Computed values

## Pb<sub>2</sub>CsF<sub>5</sub> in I4/mmm, neutral O in an interstitial position, periodic cell with 32 atoms
HSE06 hybrid DFT results
computed largest spacing between adjacent energy levels near the Fermi level: 3.226 eV
computed E<sub>LUMO</sub> − E<sub>HOMO</sub>: 3.226 eV

## AlB<sub>2</sub> in P6/mmm, (11-20) surface plane, film 6.0 angstroms in thickness
WC results
electronic DOS in a window of about ±0.2 eV centered on the Fermi energy: 0.242 states/eV per atom

## ZrTiSe4 in P2/m, Bi substituting for Se (next to 2 Ti and 1 Zr), 25% Bi
HSE06+D3(BJ) results
electronic DOS in a window of about ±0.4 eV centered on the Fermi energy: 0.384 states/eV per atom

## HfZrS2Te2 in Cm, sheet, 2 layers
r²SCAN+D3(BJ) results
average nearest-neighbor distance: 2.652 Å
thickness t measured between outermost atomic centres: 10.15 Å
mean interlayer d-spacing: 6.488 Å

## Rh<sub>6</sub>IrFe<sub>2</sub> in C2/m, (100) surface plane, film 12.4 angstroms in thickness
BEEF-vdW results
computed bandgap: 0.00 eV

## Al<sub>3</sub>In<sub>2</sub>As<sub>4</sub>Sb in Imm2
HSE06 hybrid DFT results
heat of formation: -0.45 eV/atom

## Ga7AlN5As3 in Cm
BEEF-vdW results
electronic DOS in a window of about ±0.4 eV centered on the Fermi energy: 0.090 states/eV per atom

## SnSc<sub>2</sub>As in R-3m
r2SCAN meta-GGA results
lattice parameter a: 3.787 Å
unit-cell edge length c: 21.96 Å

## Ni2Cu4Al9 in P-3m1, Co substituting for Cu (next to 8 Al and 3 Ni), 1 in 12
r2SCAN meta-GGA results
electronic DOS in a window of about ±0.4 eV centered on the Fermi energy: 0.196 states/eV per atom

## Al<sub>2</sub>In<sub>3</sub>NP<sub>4</sub> in Cm, O replacing P (next to 1 Al and 3 In), on 1 of 12 sublattice sites
DFT (PBEsol) results
computed E<sub>LUMO</sub> − E<sub>HOMO</sub>: 0.000 eV

## Mg2Cd2S3Se in Cmmm, neutral Cd vacancy, 32-atom cell, from the pure elements
DFT (PBEsol) results
formation energy: 2.49 eV

## Bi<sub>2</sub>MnGeS<sub>6</sub> in R3, neutral vacancy on the S sublattice (2-fold site), periodic cell with 30 atoms
r2SCAN meta-GGA results
remark: not the ground state; doubtful: the cells may differ in a second way, such as a distortion that only some of them made, so their differences needn't come from the stated change
net μ<sub>spin</sub> per cell: 13 μB
maximum atom-resolved spin moment: 4.289 μB

## ScAgSnS3 in Cmcm
MACE-MPA-0 (machine-learned potential) results
remark: without LO-TO splitting
highest phonon wavenumber at q = 0 (without LO–TO splitting): 305 cm^-1

## PdSe6I2 in P-1, sheet, 2 layers
rVV10 results
energy of cleavage: 0.49 J m-2

## Zr2Pt2AlBi in I-42d
PET-OMat-S+D3(BJ) (machine-learned potential) results
cell volume per atom: 21.0 Å^3/atom

## V8Mo3WNi4 in I4/mmm
HSE12 results
remark: doubtful: the cell isn't fully relaxed
cell volume per atom: 13.0 Å^3/atom

## MgSiO3 post-perovskite in Cmcm, (110) surface, 5.2 Å film
PBEsol+D3(BJ) results
computed bandgap: 3.57 eV
expt.: bulk MgSiO3 (enstatite, Pbca): band gap = 8.8 eV (300 K, normal-incidence specular reflectance)

## ordered Sn<sub>0.1</sub>Ge<sub>0.9</sub> in Cm, B replacing Ge (site 4 of 5), on 1 of 27 sublattice sites
DFT (PBEsol) results
lattice parameter a: 6.968 Å
unit-cell parameter b: 20.18 Å
unit-cell edge length c: 4.023 Å
⟨d<sub>NN</sub>⟩ (dopant site, 4-fold coordination): 2.133 Å
relative change in volume per atom: -3.605 %

## Zr<sub>5</sub>Sc<sub>3</sub>N<sub>8</sub> in R-3m, As replacing N (next to 3 Sc and 3 Zr), on 1 of 16 sublattice sites
SevenNet-l3i5 (machine-learned potential) results
substitution energy E<sub>sub</sub>: 3.56 eV

## RhY<sub>2</sub>Si<sub>2</sub> in P4/mbm, (100) surface plane, film 13.0 angstroms in thickness
r2SCAN meta-GGA results
electronic DOS in a window of about ±0.2 eV centered on the Fermi energy: 0.628 states/eV per atom

## MnK<sub>2</sub>I<sub>5</sub>Cl in I4mm
r2SCAN meta-GGA results
D<sub>calc</sub>: 3.963 g/cc
average nearest-neighbor distance: 2.875 Å
lattice parameter a: 7.990 Å
unit-cell edge length c: 10.54 Å
mean nearest-neighbour (NN) separation for chlorine: 2.272 Å
mean nearest-neighbour (NN) separation for iodine: 2.724 Å

## Ru<sub>6</sub>NbHf<sub>5</sub> in Immm
r2SCAN meta-GGA results
electronic DOS in a window of about ±0.4 eV centered on the Fermi energy: 0.491 states/eV per atom

## ordered Mg<sub>0.75</sub>Zn<sub>0.25</sub>O in Cm, Na replacing Mg (site 1 of 3), on 1 of 12 sublattice sites
HSE06 hybrid DFT results
computed largest spacing between adjacent energy levels near the Fermi level: 3.402 eV
computed E<sub>LUMO</sub> − E<sub>HOMO</sub>: 0.233 eV
net μ<sub>spin</sub> per cell: 1 μB
maximum atom-resolved spin moment: 0.375 μB

## Au5Cu in P-62m, (10-10) surface, 4.2 Å film
HSEsol results
remark: doubtful: it includes the strain energy of another functional's geometry
surface energy σ: 1.33 J m-2

## ZnLaSi in I4<sub>1</sub>md, neutral vacancy on the Si sublattice, pure-element reservoirs, 30-atom supercell
HSE06 hybrid DFT results
remark: doubtful: it includes the strain energy of another functional's geometry
formation energy: 2.30 eV

## Sn<sub>2</sub>Au<sub>2</sub>Sr in P2<sub>1</sub>/m
r²SCAN+SOC results
remark: doubtful
electronic DOS in a window of about ±0.2 eV centered on the Fermi energy: 0.410 states/eV per atom

## Al<sub>7</sub>Co<sub>2</sub>Mn<sub>6</sub>Ge in Amm2, dopants close together
PBEsol+DMFT results
maximum PM-phase persistent d-shell moment: 2.646 μB
max. d-shell μ<sub>inst</sub>: 3.030 μB

## MnRu2Sn in Fm-3m
HSE06 hybrid DFT results
remark: not the ground state
magnetization M: 0.85 μ_B/atom

## AlCoIrMg in F-43m
PET-OMat-S (machine-learned potential) results
heat of formation: -0.46 eV/atom

## BiIn<sub>2</sub>IrO<sub>8</sub> in Cmmm, neutral vacancy on the O sublattice (next to 1 Bi, 1 In and 1 Ir), periodic cell with 24 atoms
HSE06 hybrid DFT results
remark: not the ground state; doubtful
computed largest spacing between adjacent energy levels near the Fermi level: 1.129 eV

## SnVS<sub>4</sub> in P2<sub>1</sub>/c, (001) surface plane, film 6.2 angstroms in thickness
DFT-LDA results
magnetization M: 0.16 μ_B/atom

## AuV<sub>4</sub>AsN<sub>2</sub> in P-6m2, (11-20) surface plane, film 7.5 angstroms in thickness
r2SCAN meta-GGA results
surface energy σ: 1.76 J m-2